Ta2RuPt (#12) was studied in AM05, where its density of states within about 0.2 eV of the Fermi level equals 0.789 states/eV per atom.